Simulation summary

1. single Sn adatom at a close-packed step of Rh(100): transition-state theory on RPBE with PBEsol's prefactor (remark: the same calculation in r2SCAN+rVV10 missed its lab check on barriers) rate per path of hopping on the terrace (25 °C) 48 s⁻¹, rate per path of hopping on the terrace (100 °C) 7000 s⁻¹, rate per path of hopping on the terrace (250 °C) 2e+06 s⁻¹, rate per path of hopping on the terrace (400 °C) 4.7e+07 s⁻¹
2. amorphous In-Zn-O with In:Zn = 1:3, O atom (bonded to 2 In and 2 Zn at 2.04 to 2.17 Å), defect-free, melt-quenched sample 5: LAK on r2SCAN geometries (remark: such values missed their lab check; a learned potential made the glass; the sign means little, as η is near 1) quadrupole coupling C_Q of ¹⁷O 2.40 MHz
3. clean RuO<sub>2</sub>(110), ordered monolayer of the carboxylic acid C7H6O2 (R-COOH → RCOO* + H*, R = phenyl, H* on a surface anion), surface density 5.1 molecules per nm², 2 in each cell: BEEF-vdW on rev-vdW-DF2 geometries (remark: not checked against measurements; r2SCAN+rVV10's magnetism here may be an artefact) work function of the uncoated surface 5.78 eV
4. Ta<sub>2</sub>N (ditantalum nitride) (P-3m1, trigonal), freestanding 0.47-nm-thick (01-11)-oriented thin film, 6 atomic layers thick, terminated on each side by Ta 0.18 Å above the next N plane before relaxation, current in the [11-2-3] direction at 300 K: r²SCAN (remark: not checked against measurements) ballistic conductance per width 4.64 G₀/nm, ballistic conductance per cross-sectional area 0.769 ×10¹⁵ S/m², ratio to the bulk's ballistic conductance per area 0.886, ratio to the bulk's conductivity (at the same constant relaxation time) 0.465
5. amorphous In-Ga-O with In:Ga = 2:1, O atom (bonded to 3 In; 3.30 Å from the defect) at an O vacancy holding one H (charge -1; as H on metal; the missing O was bonded to 4 In; nearest metals In at 2.0 Å, In at 2.2 Å, In at 2.4 Å, In at 2.6 Å and Ga at 3.4 Å): LAK on r2SCAN geometries (remark: such values missed their lab check; a learned potential made the glass; it may ionize in a larger cell; metals trap two of the electrons, and in HSE06 such forms are almost never as stable as charge +1; includes a lasting rearrangement of the glass) quadrupole coupling C_Q of ¹⁷O 5.14 MHz
6. Ga<sub>2</sub>O<sub>3</sub> in the amorphous phase, O vacancy (charge +1; the missing O was bonded to 3 Ga; nearest metals Ga at 1.9 Å, Ga at 2.2 Å, Ga at 2.3 Å, Ga at 3.3 Å and Ga at 3.4 Å): HSE (remark: not checked against measurements; a learned potential made the glass) energy relative to the mean of the two neighbouring charge states (positive if this form is never stable) 1.27 eV
7. α-quartz silicon dioxide (P3<sub>2</sub>21, trigonal), germanium–nitrogen defect pair (GeSi–NO), lowest-energy configuration for each charge state: DD-r2SCAN (remark: the supercell may bias an open shell's anisotropy; not checked against measurements) lowest principal value of the elastic dipole (positive if it expands the crystal) (charge 0) -0.2 eV, middle principal value of the elastic dipole (positive if it expands the crystal) (charge 0) 0.7 eV, highest principal value of the elastic dipole (positive if it expands the crystal) (charge 0) 3.2 eV
8. diamond cubic Si (Fd-3m), Ga on Si's site next to Sb on Si's site, in its lowest form at each charge: HSE change in formation energy at a hydrostatic volume change of -1.5% (charge 0) 134 meV, change in formation energy at a hydrostatic volume change of +1.5% (charge 0) -131 meV, change in formation energy at -2% biaxial strain in the (001) plane in the most favourable orientation (charge 0) 222 meV, change in formation energy at +2% biaxial strain in the (001) plane in the most favourable orientation (charge 0) -223 meV, change in formation energy at -1% strain under uniaxial stress along [110] in the most favourable orientation (charge 0) 50 meV, change in formation energy at +1% strain under uniaxial stress along [110] in the most favourable orientation (charge 0) -54 meV
9. rutile SnO2 (P42/mnm), Sb on Sn's site next to a vacancy of Sn, in its lowest form at each charge: r²SCAN (remark: not checked against measurements) lowest principal value of the elastic dipole (positive if it expands the crystal) (charge -3, Fermi level at the valence band top) 4.7 eV, middle principal value of the elastic dipole (positive if it expands the crystal) (charge -3, Fermi level at the valence band top) 8.0 eV, highest principal value of the elastic dipole (positive if it expands the crystal) (charge -3, Fermi level at the valence band top) 8.0 eV
10. a-In–Ga–Zn–O with cation ratio In:Ga:Zn = 1:1:2, O atom (of a hydroxyl; neighbours Zn at 1.97 Å (which has 4 O), Zn at 2.00 Å (4 O), Zn at 2.38 Å (4 O); H at 0.982 Å; 0.98 Å from the defect) at interstitial H (charge +1; as a hydroxyl; nearest metals Zn at 2.3 Å, Zn at 2.4 Å, Ga at 2.8 Å, Zn at 3.1 Å and Ga at 3.2 Å): r2SCAN ΔSCF (remark: a learned potential made the glass; without the cell's charged background, about 0.2 eV higher per unit of positive charge) core-level O 1s binding-energy shift (relative to its element's mean in the defect-free film) 1.07 eV
11. freestanding (111)-oriented brookite (Pbca) TiO<sub>2</sub> film 4 cation layers thick, Miller indices referred to a 9.2 × 5.4 × 5.1 Å cell, 4 HF adsorbed per 74 Å² surface cell on each side: one-shot HSE06 on r2SCAN+rVV10 orbitals and geometries (remark: not checked against measurements; sensitive to the arrangement of H; the k-mesh can miss a band edge) ionisation energy (mean of both faces) 8.91 eV
12. amorphous In-Ga-O with In:Ga = 1:5, O atom (bonded to 1 In and 2 Ga; 3.24 Å from the defect) at an O vacancy (charge +2; the missing O was bonded to 3 Ga; nearest metals Ga at 1.9 Å, Ga at 2.2 Å, Ga at 2.8 Å, Ga at 3.0 Å and Ga at 3.3 Å): HSE06 on r2SCAN geometries (remark: such values missed their lab check; a learned potential made the glass; includes a lasting rearrangement of the glass) quadrupole coupling C_Q of ¹⁷O 6.18 MHz
13. rearranged form of fluorinated α-Al2O3(1-102), with terminal F and bridging F, after adsorbing 1.6 HF per nm², surface unit cell of 1.22 nm²: r2SCAN+rVV10 (remark: a rebuilt layer, which a real surface needn't reach) mean Bader charge (added H bonded to 1 O) 0.62 e, mean H-O bond length (added H bonded to 1 O) 0.963 Å
14. SiC (silicon carbide) (P6<sub>3</sub>mc, hexagonal), C PKA, 4H phase, 192-atom simulation cell at 0 K, primary knock-on atom at one of the nonequivalent lattice sites with 4 silicon neighbours, launched roughly 3° from [000-1] and 3° from head-on with a bonded atom, its line of flight missing the silicon atom 1.9 Å ahead by 0.1 Å: r2SCAN molecular dynamics greatest kinetic energy of any other atom (after a recoil of 97.2 eV) 67.3 eV, greatest kinetic energy of any other atom (after a recoil of 106 eV) 74.0 eV
15. short-circuited Ir(111)/Hf<sub>0.5</sub>Zr<sub>0.5</sub>O<sub>2</sub>(111)/Ir(111) capacitor with the film in the ferroelectric Pca2_1 phase, 6 cation planes thick, ordered alloy, fcc Ir strained to fit the film, abrupt single-domain model, polarization counted from cubic fluorite, with 1/2 F added for each outermost cation at its top interface, polarized toward the top interface: PBEsol with a finer k-mesh on r2SCAN+rVV10 geometries (remark: not checked against measurements; includes any change in the interface's reconstruction) energy change from the stoichiometric interface (relative to F2 at 0 K, uncorrected) -3.01 eV per F added
16. In dangling bond (back-bonded to two As and one O) near the HfO<sub>2</sub>/In-terminated InAs(001) interface, 0.3 Å into the InAs from interface 1, the upper cation-terminated (001) face of InAs against HfO2, total charge 0, reaction: In• + NH3 → In-NH2 + H: r²SCAN (remark: one path at one site in one model; the released atom ends up bonded, not free; not checked against measurements) reverse barrier 0.86 eV